Computed values

Al2Ru2YB (P4/mmm, tetragonal) was studied in DFT (r2SCAN), where its TCR at room temperature equals 0.38 % per K, its volume resistivity at 77 K equals 3.8 μΩ-cm, its lowest 8 nm nanowire resistivity among the three axes at room temperature equals 37 μΩ-cm, its current-weighted average electron MFP ⟨ℓ⟩ at room temperature equals 6.7 nm, its Drude scattering time τ at room temperature equals 12 fs and its electronic thermal conductivity κe at room temperature estimated using the Wiedemann-Franz law equals 28 W/m-K.
PtNiCa2O6 (P21/c, monoclinic) (absolute temperature 300 K) was studied in r²SCAN+U, where its size of cubic forces relative to harmonic forces in per cent for classical thermal motion equals 19, its percentage contribution of four-phonon processes to the scattering of heat-carrying phonons equals 8 and its percentage of κ_lat carried by phonon coherences equals 11.
Holes in AlInTeO6 (P-31c, trigonal) was studied in r²SCAN+SOC (remark: The holes are so heavy that they may hop rather than move in bands, which the calculation assumes), where its S (900 K, doping 1e+18 cm⁻³) equals 930 μV K⁻¹, its S (900 K, doping 1e+19 cm⁻³) equals 731 μV K⁻¹, its S (900 K, doping 1e+20 cm⁻³) equals 533 μV K⁻¹ and its S (900 K, doping 1e+21 cm⁻³) equals 334 μV K⁻¹.
V2OF5 (P1, triclinic) was studied in hybrid DFT (HSE06), where its ion-clamped dielectric constant equals 3.05, its refractive index equals 1.75, its birefringence δ equals 0.363, its sub-bandgap reflectance equals 0.074 and its electronic polarizability αe equals 9.71 Å³ per formula unit.
Holes in TbCl2F (C2/c, monoclinic) was studied in r²SCAN+SOC, where its S (300 K, doping 1e+18 cm⁻³) equals 706 μV K⁻¹, its S (300 K, doping 1e+19 cm⁻³) equals 508 μV K⁻¹, its S (300 K, doping 1e+20 cm⁻³) equals 312 μV K⁻¹ and its S (300 K, doping 1e+21 cm⁻³) equals 130 μV K⁻¹.
Within PBEsol+U, calcite-type VBO3 is found to have a low-frequency dielectric constant of 10.
Electrons in HfNb(PO4)3 (R3c) was studied in r²SCAN+SOC, where its peak thermoelectric power factor per relaxation time at room temperature equals 11 ×10¹⁰ W/(m K² s), its peak thermoelectric power factor per relaxation time at 600 K equals 9.3 ×10¹⁰ W/(m K² s) and its peak thermoelectric power factor per relaxation time at 900 K equals 7.8 ×10¹⁰ W/(m K² s).
Within DFT (r2SCAN), GaMgCa (P-62m, hexagonal) is found to have an RMS Fermi speed of 0.52 ×10⁶ m/s, a logarithmic average phonon frequency ω_log of 14 meV, a λ-weighted rms phonon frequency √⟨ω²⟩ of 18 meV, an electron-phonon coupling constant λ times mean square phonon energy of 110 meV², a phonon energy at which the cumulative electron-phonon coupling λ(ω) reaches half its total of 15 meV and a highest phonon energy ħω_max of 32 meV.
Within DFT (r2SCAN), Sr2Ru3O10 (P-1) (remark: has imaginary modes; without LO-TO splitting) is found to have a highest phonon wavenumber at q = 0 (without LO–TO splitting) of 816 cm-1.
Within DFT (r2SCAN), Ba7ZrB6O18 (R-3, rhombohedral) is found to have a root mean square atomic displacement (Ba, ∥ c, 298 K) of 0.100 angstrom, a root mean square atomic displacement (Ba, ⊥ c, 298 K) of 0.102 angstrom, a root mean square atomic displacement (Zr, ∥ c, 298 K) of 0.067 angstrom, a root mean square atomic displacement (Zr, ⊥ c, 298 K) of 0.077 angstrom, a root mean square atomic displacement (B, ∥ c, 298 K) of 0.088 angstrom and a root mean square atomic displacement (B, ⊥ c, 298 K) of 0.092 angstrom.
WNiCa2O6 (P21/c, monoclinic) was studied in r²SCAN+U and HSE06, where its frequency of the highest polar LO mode equals 772 cm-1.
K2HfF6 (C2/c) (at 300 K) was studied in DFT (r2SCAN), where its lattice thermal conductivity along the a axis within a single 100 nm grain equals 1.2 W/m-K, its phonon thermal conductivity in the b direction inside one 100 nm grain equals 0.76 W/m-K and its lattice thermal conductivity κL of an individual 100 nm crystallite along the c axis equals 1.3 W/m-K.
Within DFT (r2SCAN), NaNiIO6 (P312) (remark: signs depend on the cell's orientation) is found to have a piezoelectric stress constant (e14) of 0.01 C/m² and a piezoelectric stress constant (e22) of -0.26 C/m².
Within r²SCAN+rVV10, HgZnTe2 (R3m) (at 300 K) is found to have a cutoff frequency for 50% of the phonon heat transport of 39 cm-1 and a cutoff frequency for 90% of the phonon heat transport of 81 cm-1.
Within DFT (r2SCAN), AlCa3P3 (Pnma, orthorhombic) (absolute temperature 300 K) is found to have a median speed of the phonons responsible for heat conduction along the hardest heat-flow direction of 1.9 km/s and a κ-weighted median phonon lifetime for transport along the least conductive direction of 6.9 ps.
NaMnSb (P4/nmm) was studied in DFT (r2SCAN), where its √⟨u²⟩ per Cartesian component for Na at 298 K equals 0.149 angstrom, its √⟨u²⟩ per Cartesian component for Mn at 298 K equals 0.109 angstrom and its √⟨u²⟩ per Cartesian component for Sb at 298 K equals 0.105 angstrom.